{"compound": "YPd6Au5", "space_group": "Cmmm", "method": "r²SCAN", "electrons per atom (filled shells, Y 4d)": 2.0, "band centre from the Fermi level (filled shells, Y 4d) [eV]": -3.11, "electrons per atom (filled shells, Pd 4d)": 9.4, "band centre from the Fermi level (filled shells, Pd 4d) [eV]": -2.26, "electrons per atom (filled shells, Au 5d)": 9.7, "band centre from the Fermi level (filled shells, Au 5d) [eV]": -4.07}
{"compound": "Ca2 Ge2 Pt1 Si1", "space_group": "Fmmm", "method": "r²SCAN", "electrons per atom (filled shells, Si 3p)": 3.2, "band centre from the Fermi level (filled shells, Si 3p) [eV]": -3.20}
{"compound": "C4 Hf1 Nb2 Ti1", "space_group": "P2/m", "method": "r²SCAN", "electrons per atom (filled shells, Hf 5d)": 2.9, "electrons per atom (filled shells, Ti 3d)": 2.7, "band centre from the Fermi level (filled shells, Ti 3d) [eV]": -3.47, "electrons per atom (filled shells, Nb 4d)": 3.8, "electrons per atom (filled shells, C 2p)": 3.3, "band centre from the Fermi level (filled shells, C 2p) [eV]": -3.91}
{"compound": "Al2 Bi2 Ca1 O7", "space_group": "R32", "method": "r²SCAN", "electrons per atom (filled shells, O 2p)": 5.1, "band centre from the valence band top (filled shells, O 2p) [eV]": -1.87}
{"compound": "Sc5MgZn4", "space_group": "P4/mmm", "method": "r²SCAN", "electrons per atom (filled shells, Sc 3d)": 2.1, "band centre from the Fermi level (filled shells, Sc 3d) [eV]": -1.46, "electrons per atom (filled shells, Zn 3d)": 9.9, "band centre from the Fermi level (filled shells, Zn 3d) [eV]": -7.25}
{"compound": "N1 S4 Sc5", "space_group": "I4/m", "method": "r²SCAN", "electrons per atom (filled shells, Sc 3d)": 1.7, "band centre from the Fermi level (filled shells, Sc 3d) [eV]": -3.33, "electrons per atom (filled shells, N 2p)": 4.2, "band centre from the Fermi level (filled shells, N 2p) [eV]": -4.35, "electrons per atom (filled shells, S 3p)": 4.8, "band centre from the Fermi level (filled shells, S 3p) [eV]": -5.51}
{"compound": "At6 K3 Yb1", "space_group": "C2", "method": "r2SCAN+rVV10", "electrons per atom (filled shells, At 6p)": 5.5, "band centre from the Fermi level (filled shells, At 6p) [eV]": -1.04}
{"compound": "hcp Sc", "space_group": "P63/mmc", "method": "r²SCAN", "electrons per atom (filled shells, Sc 3d)": 1.9, "band centre from the Fermi level (filled shells, Sc 3d) [eV]": -0.97}
{"compound": "Se4 Y3", "space_group": "C2/m", "method": "r2SCAN+rVV10", "electrons per atom (filled shells, Y 4d)": 1.9, "electrons per atom (filled shells, Se 4p)": 4.7, "band centre from the Fermi level (filled shells, Se 4p) [eV]": -4.18}
{"compound": "TaCrCo", "space_group": "Amm2", "method": "r²SCAN", "electrons per atom (filled shells, Ta 5d)": 4.0, "band centre from the Fermi level (filled shells, Ta 5d) [eV]": -2.52, "electrons per atom (filled shells, Cr 3d)": 5.2, "band centre from the Fermi level (filled shells, Cr 3d) [eV]": -2.13, "electrons per atom (filled shells, Co 3d)": 7.7, "band centre from the Fermi level (filled shells, Co 3d) [eV]": -2.58}
{"compound": "Ga1 N2 Si1 Ti4", "space_group": "P-6m2", "method": "r²SCAN", "electrons per atom (filled shells, Si 3p)": 2.9, "band centre from the Fermi level (filled shells, Si 3p) [eV]": -3.82, "electrons per atom (filled shells, N 2p)": 4.1, "band centre from the Fermi level (filled shells, N 2p) [eV]": -5.67}
{"compound": "Mg1 Pt2 Sb2 Ti1", "space_group": "I-42d", "method": "r²SCAN", "electrons per atom (filled shells, Sb 5p)": 3.8, "band centre from the valence band top (filled shells, Sb 5p) [eV]": -3.89}
{"compound": "Bi1 Cu1 Ni1 O4", "space_group": "Imma", "method": "r2SCAN+U", "electrons per atom (filled shells, Ni 3d)": 8.2, "band centre from the Fermi level (filled shells, Ni 3d) [eV]": -3.51, "electrons per atom (filled shells, O 2p)": 5.0, "band centre from the Fermi level (filled shells, O 2p) [eV]": -4.01}
{"compound": "Hg2 Pb1 Se4 Tl2", "space_group": "C2/m", "method": "r2SCAN+rVV10", "electrons per atom (filled shells, Hg 5d)": 9.9, "band centre from the valence band top (filled shells, Hg 5d) [eV]": -7.04, "electrons per atom (filled shells, Se 4p)": 4.7, "band centre from the valence band top (filled shells, Se 4p) [eV]": -2.26}
{"compound": "Hf2 Ir1 Ru1", "space_group": "P4/mmm", "method": "r²SCAN", "electrons per atom (filled shells, Hf 5d)": 2.9, "band centre from the Fermi level (filled shells, Hf 5d) [eV]": -3.64, "electrons per atom (filled shells, Ru 4d)": 7.4, "band centre from the Fermi level (filled shells, Ru 4d) [eV]": -3.20, "electrons per atom (filled shells, Ir 5d)": 7.9, "band centre from the Fermi level (filled shells, Ir 5d) [eV]": -3.80}
{"compound": "Al4 Au3 Sn1 Sr2", "space_group": "P-4m2", "method": "r²SCAN", "electrons per atom (filled shells, Sn 5p)": 3.0, "band centre from the Fermi level (filled shells, Sn 5p) [eV]": -3.56}
{"compound": "F6 Hg1 K1 Pd1", "space_group": "C2", "method": "r²SCAN", "electrons per atom (filled shells, K 3p)": 6.0, "band centre from the valence band top (filled shells, K 3p) [eV]": -11.20, "electrons per atom (filled shells, Hg 5d)": 9.9, "band centre from the valence band top (filled shells, Hg 5d) [eV]": -4.96, "electrons per atom (filled shells, Pd 4d)": 7.9, "band centre from the valence band top (filled shells, Pd 4d) [eV]": -2.97}
{"compound": "Rb2NiBr4Cl2", "space_group": "I4/mmm", "method": "r2SCAN+U+rVV10", "electrons per atom (filled shells, Rb 4p)": 6.0, "band centre from the Fermi level (filled shells, Rb 4p) [eV]": -9.17, "electrons per atom (filled shells, Ni 3d)": 8.3, "band centre from the Fermi level (filled shells, Ni 3d) [eV]": -3.57, "electrons per atom (filled shells, Br 4p)": 5.4, "band centre from the Fermi level (filled shells, Br 4p) [eV]": -1.71}
{"compound": "Hf5Ge4", "space_group": "Pnma", "method": "r²SCAN", "electrons per atom (filled shells, Hf 5d)": 3.1, "band centre from the Fermi level (filled shells, Hf 5d) [eV]": -2.43, "electrons per atom (filled shells, Ge 4s)": 1.3, "band centre from the Fermi level (filled shells, Ge 4s) [eV]": -9.37, "electrons per atom (filled shells, Ge 4p)": 3.0, "band centre from the Fermi level (filled shells, Ge 4p) [eV]": -3.36}
{"compound": "Mg2 Rh1 Si1", "space_group": "P6_3/mmc", "method": "r²SCAN", "electrons per atom (filled shells, Rh 4d)": 8.7, "band centre from the Fermi level (filled shells, Rh 4d) [eV]": -2.94, "electrons per atom (filled shells, Si 3p)": 3.5, "band centre from the Fermi level (filled shells, Si 3p) [eV]": -3.34}
{"compound": "Na1 O5 U1 V1", "space_group": "C2/c", "method": "r2SCAN+U", "electrons per atom (filled shells, U 6d)": 1.6, "band centre from the valence band top (filled shells, U 6d) [eV]": -5.35, "electrons per atom (filled shells, U 5f)": 2.5, "band centre from the valence band top (filled shells, U 5f) [eV]": -2.71, "electrons per atom (filled shells, V 3d)": 3.0, "band centre from the valence band top (filled shells, V 3d) [eV]": -4.38}
{"compound": "As1 La3 N1 Sb1", "space_group": "P2_1/m", "method": "r2SCAN+rVV10", "electrons per atom (filled shells, La 5d)": 1.8, "band centre from the valence band top (filled shells, La 5d) [eV]": -2.31, "electrons per atom (filled shells, La 4f)": 0.2, "band centre from the valence band top (filled shells, La 4f) [eV]": -1.56, "electrons per atom (filled shells, Sb 5s)": 1.6, "band centre from the valence band top (filled shells, Sb 5s) [eV]": -8.31}
{"compound": "Ba2 S3", "space_group": "I4_1md", "method": "r2SCAN+rVV10", "electrons per atom (filled shells, Ba 5p)": 6.0, "band centre from the valence band top (filled shells, Ba 5p) [eV]": -12.18, "electrons per atom (filled shells, S 3p)": 5.0, "band centre from the valence band top (filled shells, S 3p) [eV]": -1.93}
{"compound": "Ba2AgAuSb2", "space_group": "P-6m2", "method": "r2SCAN+rVV10", "electrons per atom (filled shells, Sb 5s)": 1.8, "band centre from the Fermi level (filled shells, Sb 5s) [eV]": -9.57, "electrons per atom (filled shells, Sb 5p)": 4.5, "band centre from the Fermi level (filled shells, Sb 5p) [eV]": -2.53}